Simulation summary

Task: estimate the PET-MAD-S 1.6 (machine-learned potential) result for MgZnSe2 (R3m) (-0.75% biaxial strain in the (0001) plane).
Answer: energy relative to the unstrained cell 0.877 meV/atom and mean in-plane stress, positive in tension -0.784 GPa

Task: estimate the rigid-ion Morse (force field) result for ordered Ba0.5Sr0.5TiO3 (#38) (under uniaxial strain of -1.5% in the [001] direction) (remark: doubtful).
Answer: energy relative to the unstrained cell 2.261 meV/atom and uniaxial stress, positive in tension -3.878 GPa

Task: estimate the PBE+D3(BJ) result for ordered W0.75Mo0.25SSe (#25) (ε_biax = -2% in the (010) plane).
Answer: energy relative to the unstrained cell 13.04 meV/atom and mean in-plane stress, positive in tension -5.705 GPa

Task: estimate the rigid-ion Morse (force field) result for ordered Ba0.5Sr0.5ZrO3 (#225) (ε_biax = -1.6% in the (001) plane).
Answer: energy relative to the unstrained cell 10.81 meV/atom and mean in-plane stress, positive in tension -7.750 GPa

Task: estimate the PET-MAD-S 1.6 (machine-learned potential) result for WVC2 (#25) (ε_biax = -1.5% in the (100) plane).
Answer: energy relative to the unstrained cell 9.321 meV/atom and mean in-plane stress, positive in tension -10.18 GPa

Task: estimate the CHGNet 0.3.0 (machine-learned potential) result for BiSbSTe2 (#6) (ε_biax = +2.25% in the (001) plane) (remark: doubtful: it relaxed to a cell whose proportions differ from the given one's by over 8%).
Answer: energy relative to the unstrained cell 1.892 meV/atom and mean in-plane stress, positive in tension 0.350 GPa

Q: What does PET-OMat-S (machine-learned potential) give for Ni3In2Sb2 (#12) (ε_biax = +1.5% in the (001) plane)?
A: The energy relative to the unstrained cell is 3.472 meV/atom and the mean in-plane stress, positive in tension is 1.982 GPa.

Q: What does DFT (PBEsol) give for wurtzite boron arsenide (ε_biax = -1.2% in the (0001) plane)?
A: The energy relative to the unstrained cell is 4.941 meV/atom and the mean in-plane stress, positive in tension is -4.896 GPa.